Calculated properties

formula	case	method	remark	result
Ba,Ta-codoped polar orthorhombic ZrO₂ (Pca2₁) with 6.25% Ba and 12.5% Ta on the cation sites	stress-free, one quasi-random Zr26Ta4Ba2O64 cell, single domain, axis 1 the long one and 3 along the polarization as counted from fluorite	r2SCAN+rVV10	not checked against measurements	elastic stiffness coefficient c11 (Voigt notation) 308 GPa; elastic stiffness coefficient c22 (Voigt notation) 331 GPa; elastic stiffness coefficient c33 (Voigt notation) 321 GPa; elastic stiffness coefficient c23 (Voigt notation) 112 GPa; elastic stiffness coefficient c13 (Voigt notation) 92 GPa; elastic stiffness coefficient c12 (Voigt notation) 121 GPa
Sr,Ta-codoped polar orthorhombic Hf₀.₅Zr₀.₅O₂ (Pca2₁) with 6.25% Sr and 12.5% Ta on the cation sites	stress-free, one quasi-random Hf13Zr13Ta4Sr2O64 cell, single domain, axis 1 the long one and 3 along the polarization as counted from fluorite	DFT (LDA)	not checked against measurements	elastic stiffness coefficient c11 (Voigt notation) 370 GPa; elastic stiffness coefficient c22 (Voigt notation) 382 GPa; elastic stiffness coefficient c33 (Voigt notation) 390 GPa; elastic stiffness coefficient c23 (Voigt notation) 139 GPa; elastic stiffness coefficient c13 (Voigt notation) 131 GPa; elastic stiffness coefficient c12 (Voigt notation) 156 GPa
polar orthorhombic (Pca21) Hf0.25Zr0.75O2 with Ti on 6.25% of the cation sites	stress-free, one quasi-random Zr23Hf7Ti2O64 cell, single domain, axis 1 the long one and 3 along the polarization as counted from fluorite	DFT-PBEsol	not checked against measurements	elastic stiffness coefficient c11 (Voigt notation) 330 GPa; elastic stiffness coefficient c22 (Voigt notation) 369 GPa; elastic stiffness coefficient c33 (Voigt notation) 360 GPa; elastic stiffness coefficient c23 (Voigt notation) 116 GPa; elastic stiffness coefficient c13 (Voigt notation) 92 GPa; elastic stiffness coefficient c12 (Voigt notation) 124 GPa
polar orthorhombic Hf₀.₇₅Zr₀.₂₅O₂ (space group 29) with cation-site Gd at 12.5% and compensating O vacancies on 3.12% of the O sublattice	stress-free, one quasi-random Hf21Zr7Gd4O62 cell, single domain, axis 1 the long one and 3 along the polarization as counted from fluorite	hybrid DFT (HSE06)	not checked against measurements	elastic stiffness coefficient c11 (Voigt notation) 316 GPa; elastic stiffness coefficient c22 (Voigt notation) 380 GPa; elastic stiffness coefficient c33 (Voigt notation) 384 GPa; elastic stiffness coefficient c23 (Voigt notation) 129 GPa; elastic stiffness coefficient c13 (Voigt notation) 102 GPa; elastic stiffness coefficient c12 (Voigt notation) 133 GPa
Zr-doped wurtzite ZnO with Zr on 4.17% of cation sites and charge-compensating vacancies on 4.17% of cation sites	stress-free, one quasi-random Zn44Zr2O48 cell, single domain	DFT-PBEsol	not checked against measurements; the gap is narrow, which makes responses unsure	elastic stiffness coefficient c11 (Voigt notation) 177 GPa; elastic stiffness coefficient c12 (Voigt notation) 107 GPa; elastic stiffness coefficient c13 (Voigt notation) 94 GPa; elastic stiffness coefficient c33 (Voigt notation) 160 GPa; elastic stiffness coefficient c44 (Voigt notation) 33 GPa
polar orthorhombic (Pca21) Hf0.5Zr0.5O2 with C on 3.12% of the anion sites and compensating vacancies on 3.12% of the O sites	stress-free, one quasi-random Hf16Zr16C2O60 cell, single domain, axis 1 the long one and 3 along the polarization as counted from fluorite	r2SCAN+rVV10	not checked against measurements	elastic stiffness coefficient c11 (Voigt notation) 373 GPa; elastic stiffness coefficient c22 (Voigt notation) 410 GPa; elastic stiffness coefficient c33 (Voigt notation) 408 GPa; elastic stiffness coefficient c23 (Voigt notation) 139 GPa; elastic stiffness coefficient c13 (Voigt notation) 119 GPa; elastic stiffness coefficient c12 (Voigt notation) 147 GPa
polar orthorhombic (Pca21) HfO2 with Y on 12.5% of the cation sites and compensating vacancies on 3.12% of the O sites, with the dopants filling adjacent cation planes in turn, normal to the polar phase's b axis	stress-free, Hf28Y4O62 cell, single domain, axis 1 the long one and 3 along the polarization as counted from fluorite	DFT (r2SCAN)	not checked against measurements	elastic stiffness coefficient c11 (Voigt notation) 347 GPa; elastic stiffness coefficient c22 (Voigt notation) 384 GPa; elastic stiffness coefficient c33 (Voigt notation) 386 GPa; elastic stiffness coefficient c23 (Voigt notation) 124 GPa; elastic stiffness coefficient c13 (Voigt notation) 103 GPa; elastic stiffness coefficient c12 (Voigt notation) 132 GPa
polar orthorhombic Hf₀.₅Zr₀.₅O₂ (space group 29) with cation-site Na at 6.25% and compensating O vacancies on 4.69% of the O sublattice	stress-free, one quasi-random Hf15Zr15Na2O61 cell, single domain, axis 1 the long one and 3 along the polarization as counted from fluorite	r2SCAN+rVV10	not checked against measurements	elastic stiffness coefficient c11 (Voigt notation) 290 GPa; elastic stiffness coefficient c22 (Voigt notation) 366 GPa; elastic stiffness coefficient c33 (Voigt notation) 381 GPa; elastic stiffness coefficient c23 (Voigt notation) 128 GPa; elastic stiffness coefficient c13 (Voigt notation) 106 GPa; elastic stiffness coefficient c12 (Voigt notation) 139 GPa
wurtzite-structure ZnO with 8.33% of its cation sites occupied by Cd	(0001) film at +3% biaxial strain, one quasi-random Zn44Cd4O48 cell, single domain	DFT (LDA)	not checked against measurements	elastic stiffness coefficient c11 (Voigt notation) 204 GPa; elastic stiffness coefficient c12 (Voigt notation) 120 GPa; elastic stiffness coefficient c13 (Voigt notation) 110 GPa; elastic stiffness coefficient c33 (Voigt notation) 163 GPa; elastic stiffness coefficient c44 (Voigt notation) 41 GPa
Hf₀.₅Zr₀.₅O₂ (polar orthorhombic, Pca2_1) co-doped with Gd on 6.25% and Ge on 3.12% of cation sites, with charge-compensating vacancies on 1.56% of the O sublattice	stress-free, one quasi-random Zr15Hf14Gd2GeO63 cell, single domain, axis 1 the long one and 3 along the polarization as counted from fluorite	DFT-PBEsol	not checked against measurements	elastic stiffness coefficient c11 (Voigt notation) 312 GPa; elastic stiffness coefficient c22 (Voigt notation) 370 GPa; elastic stiffness coefficient c33 (Voigt notation) 367 GPa; elastic stiffness coefficient c23 (Voigt notation) 125 GPa; elastic stiffness coefficient c13 (Voigt notation) 103 GPa; elastic stiffness coefficient c12 (Voigt notation) 131 GPa
Sc,W-codoped polar orthorhombic Hf₀.₅Zr₀.₅O₂ (Pca2₁) with 12.5% Sc and 6.25% W on the cation sites	stress-free, one quasi-random Hf13Zr13Sc4W2O64 cell, single domain, axis 1 the long one and 3 along the polarization as counted from fluorite	hybrid DFT (HSE06)	not checked against measurements	elastic stiffness coefficient c11 (Voigt notation) 285 GPa; elastic stiffness coefficient c22 (Voigt notation) 375 GPa; elastic stiffness coefficient c33 (Voigt notation) 378 GPa; elastic stiffness coefficient c23 (Voigt notation) 116 GPa; elastic stiffness coefficient c13 (Voigt notation) 70 GPa; elastic stiffness coefficient c12 (Voigt notation) 103 GPa
wurtzite-type GaN with calcium substituted on 16.7% and zirconium on 16.7% of the cation sites	(0001) film at +2% biaxial strain, one quasi-random Ga32Ca8Zr8N48 cell, single domain	DFT-PBEsol	not checked against measurements	elastic stiffness coefficient c11 (Voigt notation) 217 GPa; elastic stiffness coefficient c12 (Voigt notation) 107 GPa; elastic stiffness coefficient c13 (Voigt notation) 98 GPa; elastic stiffness coefficient c33 (Voigt notation) 174 GPa; elastic stiffness coefficient c44 (Voigt notation) 69 GPa
Y,V-codoped polar orthorhombic HfO₂ (Pca2₁) with 3.12% Y and 3.12% V on the cation sites	stress-free, one quasi-random Hf30YVO64 cell, single domain, axis 1 the long one and 3 along the polarization as counted from fluorite	r2SCAN+rVV10	not checked against measurements	elastic stiffness coefficient c11 (Voigt notation) 338 GPa; elastic stiffness coefficient c22 (Voigt notation) 392 GPa; elastic stiffness coefficient c33 (Voigt notation) 388 GPa; elastic stiffness coefficient c23 (Voigt notation) 125 GPa; elastic stiffness coefficient c13 (Voigt notation) 97 GPa; elastic stiffness coefficient c12 (Voigt notation) 126 GPa
Ba,Ta-codoped polar orthorhombic HfO₂ (Pca2₁) with 3.12% Ba and 6.25% Ta on the cation sites	stress-free, one quasi-random Hf29Ta2BaO64 cell, single domain, axis 1 the long one and 3 along the polarization as counted from fluorite	DFT (r2SCAN)	not checked against measurements	elastic stiffness coefficient c11 (Voigt notation) 347 GPa; elastic stiffness coefficient c22 (Voigt notation) 392 GPa; elastic stiffness coefficient c33 (Voigt notation) 376 GPa; elastic stiffness coefficient c23 (Voigt notation) 130 GPa; elastic stiffness coefficient c13 (Voigt notation) 100 GPa; elastic stiffness coefficient c12 (Voigt notation) 136 GPa